{"compound": "Li3Ag5F8", "space_group": "R-3m", "method": "DFT-r2SCAN", "average QTAIM charge of Li [e]": 0.92, "average QTAIM charge of Ag [e]": 0.72, "average QTAIM charge of F [e]": -0.80}
{"compound": "sodium selenate", "space_group": "Fddd", "method": "DFT-r2SCAN", "average QTAIM charge of Na [e]": 0.90, "average QTAIM charge of Se [e]": 2.96, "average QTAIM charge of O [e]": -1.19}
{"compound": "Cs6WAs4", "space_group": "P63mc", "method": "r²SCAN+rVV10", "average QTAIM charge of Cs [e]": 0.70, "average QTAIM charge of W [e]": 0.95, "average QTAIM charge of As [e]": -1.29}
{"compound": "Ti3Mo3B4", "space_group": "Amm2", "method": "DFT-r2SCAN", "average QTAIM charge of Ti [e]": 1.25, "average QTAIM charge of Mo [e]": 0.30, "average QTAIM charge of B [e]": -1.16}
{"compound": "BaY4Si5O17", "space_group": "P2_1/m", "method": "DFT-r2SCAN", "average QTAIM charge of Ba [e]": 1.67, "average QTAIM charge of Y [e]": 2.31, "average QTAIM charge of Si [e]": 3.32, "average QTAIM charge of O [e]": -1.62}
{"compound": "CaAuGa3", "space_group": "Cmcm", "method": "DFT-r2SCAN", "average QTAIM charge of Ca [e]": 1.43, "average QTAIM charge of Au [e]": -1.31, "average QTAIM charge of Ga [e]": -0.04}
{"compound": "Ag2CdIBr3", "space_group": "P1", "method": "r²SCAN+rVV10", "average QTAIM charge of Ag [e]": 0.44, "average QTAIM charge of Cd [e]": 0.97, "average QTAIM charge of I [e]": -0.33, "average QTAIM charge of Br [e]": -0.50}
{"compound": "ZrTaSi", "space_group": "Pnma", "method": "DFT-r2SCAN", "average QTAIM charge of Zr [e]": 1.39, "average QTAIM charge of Ta [e]": 0.27, "average QTAIM charge of Si [e]": -1.66}
{"compound": "Y6Cu5Ga", "space_group": "Cmmm", "method": "DFT-r2SCAN", "average QTAIM charge of Y [e]": 1.51, "average QTAIM charge of Cu [e]": -1.49, "average QTAIM charge of Ga [e]": -1.64}
{"compound": "Sc3Au2Sn", "space_group": "Cmmm", "method": "DFT-r2SCAN", "average QTAIM charge of Sc [e]": 1.57, "average QTAIM charge of Au [e]": -1.73, "average QTAIM charge of Sn [e]": -1.25}
{"compound": "KCoVCl6", "space_group": "C2", "method": "r²SCAN+U+rVV10", "average QTAIM charge of K [e]": 0.88, "average QTAIM charge of Co [e]": 1.28, "average QTAIM charge of V [e]": 1.79, "average QTAIM charge of Cl [e]": -0.66}
{"compound": "Sr7CaCoFe7O24", "space_group": "R3m", "method": "r²SCAN+U", "average QTAIM charge of Sr [e]": 1.63, "average QTAIM charge of Ca [e]": 1.65, "average QTAIM charge of Co [e]": 1.63, "average QTAIM charge of Fe [e]": 1.97, "average QTAIM charge of O [e]": -1.19}
{"compound": "K2Cu2HgBr6", "space_group": "C2/m", "method": "r²SCAN+rVV10", "average QTAIM charge of K [e]": 0.87, "average QTAIM charge of Cu [e]": 0.50, "average QTAIM charge of Hg [e]": 0.72, "average QTAIM charge of Br [e]": -0.58}
{"compound": "Y4Mg3Pt2", "space_group": "P2/m", "method": "DFT-r2SCAN", "average QTAIM charge of Y [e]": 1.34, "average QTAIM charge of Mg [e]": -0.04, "average QTAIM charge of Pt [e]": -2.63}
{"compound": "colusite Cu13TiSb3S16", "method": "DFT-r2SCAN", "average QTAIM charge of Cu [e]": 0.54, "average QTAIM charge of Ti [e]": 1.64, "average QTAIM charge of Sb [e]": 1.45, "average QTAIM charge of S [e]": -0.81}
{"compound": "ZnV2O4", "space_group": "I41/a", "method": "r²SCAN+U", "average QTAIM charge of Zn [e]": 1.34, "average QTAIM charge of V [e]": 1.93, "average QTAIM charge of O [e]": -1.30}
{"compound": "Cr2Ni9Ir", "space_group": "P-1", "method": "DFT-r2SCAN", "average QTAIM charge of Cr [e]": 0.81, "average QTAIM charge of Ni [e]": -0.10, "average QTAIM charge of Ir [e]": -0.72}
{"compound": "BiSbTeO6", "space_group": "P-31c", "method": "DFT-r2SCAN", "average QTAIM charge of Bi [e]": 2.08, "average QTAIM charge of Sb [e]": 3.04, "average QTAIM charge of Te [e]": 2.36, "average QTAIM charge of O [e]": -1.25}
{"compound": "La4GeSe3", "space_group": "I4/mmm", "method": "r²SCAN+rVV10", "average QTAIM charge of La [e]": 1.57, "average QTAIM charge of Ge [e]": -1.88, "average QTAIM charge of Se [e]": -1.46}
{"compound": "La2Pt4ZnAs3", "space_group": "P-4m2", "method": "DFT-r2SCAN", "average QTAIM charge of La [e]": 1.66, "average QTAIM charge of Pt [e]": -0.85, "average QTAIM charge of Zn [e]": 0.40, "average QTAIM charge of As [e]": -0.11}
{"compound": "RaPa2N4", "space_group": "Fd-3m", "method": "DFT-r2SCAN", "average QTAIM charge of Ra [e]": 1.47, "average QTAIM charge of Pa [e]": 2.53, "average QTAIM charge of N [e]": -1.63}
{"compound": "LiRaBiSe3", "space_group": "P2_1/m", "method": "r²SCAN+rVV10", "average QTAIM charge of Li [e]": 0.87, "average QTAIM charge of Ra [e]": 1.50, "average QTAIM charge of Bi [e]": 1.19, "average QTAIM charge of Se [e]": -1.18}
{"compound": "Au14SnAs", "space_group": "Amm2", "method": "DFT-r2SCAN", "average QTAIM charge of Au [e]": -0.06, "average QTAIM charge of Sn [e]": 0.84, "average QTAIM charge of As [e]": 0.06}
{"compound": "BiIn2GaI6", "space_group": "R3", "method": "r²SCAN+rVV10", "average QTAIM charge of Bi [e]": 1.15, "average QTAIM charge of In [e]": 0.67, "average QTAIM charge of Ga [e]": 0.58, "average QTAIM charge of I [e]": -0.51}